DFT results

Compound & Space group & Case & Functional & Remark & Result \\
\hline
Y2Ti2O7 & P21 & - & DFT-HSE06 & - & calculated smallest direct band-gap energy E$_{g}$,dir 4.73 eV \\
CuGa$_{2}$ & Fm$\bar{3}$m & - & DFT-r2SCAN & - & magnetic moment 0.00 μ_B/atom \\
Ir$_{2}$Au$_{3}$ & Pmmn & - & PET-MAD, harmonic, on a structure that the potential relaxed and DFT didn't & - & lowest Γ-point optical phonon frequency from a machine-learned potential (negative if imaginary) 3 1/cm; highest Γ-point phonon frequency without LO-TO splitting (machine-learning potential) 175 1/cm; lowest vibrational wavenumber among modes that double the unit cell (machine-learned force field, negative when imaginary) 1 1/cm; most negative phonon frequency (MLIP, 0 if no imaginary modes) 0 1/cm; upper limit of the phonon spectrum predicted by an ML potential 199 1/cm; average phonon frequency from a machine-learning interatomic potential 103 1/cm \\
MnFeO$_{2}$(OH) & Cmc2$_{1}$ & - & r2SCAN+U+rVV10 & - & largest local moment 4.17 μB; saturation magnetization 0.00 T; energy of the lowest non-ferromagnetic order relative to the ferromagnetic state -126 meV per magnetic atom \\
V$_{2}$SiSe$_{5}$ & P$\bar{1}$ & - & r2SCAN+rVV10 & the magnetic order is undecided & largest local moment 2.04 μB; abs(P(E$_{F}$)) 100 % \\
Ca6BiO8 & Fm-3m & - & DFT-r2SCAN & - & shear modulus 64 GPa; Young's modulus (Y) 158 GPa \\
SrV$_{2}$O$_{5}$ & C2/c & - & r2SCAN+U & - & bulk modulus K 61 GPa \\
AgInAsO$_{5}$ & C2/m & - & r2SCAN+rVV10 & - & calculated bandgap energy 1.37 eV \\
SrPtTe$_{3}$ & Pnma & - & the learned potential PET-MAD, at its own relaxed structure and not DFT's & - & equilibrium volume predicted by a machine-learned interatomic potential 29.26 Å³ per atom; MLIP formation energy (MLIP-relaxed structures) -1.002 eV atom⁻¹; formation energy with respect to competing phases, with relaxations and energies from the same ML interatomic potential 102 meV/atom \\
Ca$_{9}$SiSb$_{2}$N$_{2}$ & P$\bar{3}$m1 & - & DFT-r2SCAN & - & V/N 24.7 Å³ per atom \\
Zr$_{6}$MnTe$_{2}$ & P$\bar{6}$2m & - & DFT-r2SCAN & - & V/N 21.6 Å³ per atom \\
FeAl & P21/m & (100) surface & DFT-r2SCAN & - & surface energy γ 1.93 J/m² \\
Zn3AlSb3 & P3 & - & r2SCAN+rVV10 & - & density 5.90 g cm⁻³; energy above the convex hull of competing phases 48 meV/atom; cohesive energy (E$_{coh}$) 2.51 eV atom⁻¹; D(E$_{F}$) 0.12 per eV per atom \\
ScReAs$_{3}$ & Pnma & spin-restricted & r2SCAN+rVV10 & - & heat of formation -0.48 eV atom⁻¹ \\
Ti2NbAl2 & P21/m & - & PET-OMat, harmonic, on a structure that the potential relaxed and DFT didn't & - & lowest Γ-point optical phonon frequency from a machine-learned potential (negative if imaginary) 18 1/cm; highest Γ-point phonon frequency without LO-TO splitting (machine-learning potential) 346 1/cm; lowest vibrational wavenumber among modes that double the unit cell (machine-learned force field, negative when imaginary) 8 1/cm; most negative phonon frequency (MLIP, 0 if no imaginary modes) 0 1/cm; upper limit of the phonon spectrum predicted by an ML potential 359 1/cm; average phonon frequency from a machine-learning interatomic potential 218 1/cm \\
Ni$_{6}$CoMn$_{8}$O$_{23}$F & P1 & - & DFT-HSE06 & - & calculated bandgap energy 2.30 eV \\
ZrWS$_{5}$ & Pmn2$_{1}$ & - & r2SCAN+rVV10 & - & magnetic moment 0.00 μ_B/atom \\
Zr$_{2}$Nb$_{6}$Mn$_{9}$Be$_{2}$(10$\bar{1}$1) surface & P$\bar{6}$m2 & - & DFT-r2SCAN & - & surface energy γ 2.18 J/m² \\
GaPO$_{4}$ & C222$_{1}$ & - & an optimally tuned hybrid (PBE-based, with a spin-orbit correction) & - & calculated energy difference ΔE$_{g}$ between the smallest direct and fundamental band gaps using the optimally tuned (OT) hybrid 0.00 eV \\
NbMoC & Fdd2 & - & r2SCAN+DMFT at 600 K with a fixed double counting & - & relative DMFT spectral weight of the magnetic ions at the poorer gap edge (taken as 0 for no gap or a gap set by a wide band) 0.00 % \\
behierite (TaBO$_{4}$) & - & - & DFT-r2SCAN & - & mean linear thermal expansion coefficient at room temperature within the full quasi-harmonic approximation (r2SCAN) 3.1 ppm/K; percentage of the positive CTE contribution offset by negative-Grüneisen modes at room temperature (r2SCAN) 2 % \\
GaMoO$_{4}$ & I4$_{1}$/a & - & DFT-r2SCAN & - & bulk modulus K 273 GPa \\
wurtzite-derived Mg$_{2}$SbN$_{3}$ & - & - & r2SCAN+rVV10 & - & shear modulus 64 GPa; Young's modulus (Y) 164 GPa \\
Ag$_{3}$Sn$_{6}$As & P$\bar{4}$ & - & DFT-r2SCAN & - & density 6.46 g cm⁻³; energy above the convex hull of competing phases 82 meV/atom; cohesive energy (E$_{coh}$) 3.04 eV atom⁻¹; D(E$_{F}$) 0.16 per eV per atom \\